Computed values

Calculations on LuIr4Au (F-43m) with DFT-r2SCAN yield a formation energy from the elements of -0.25 eV per atom.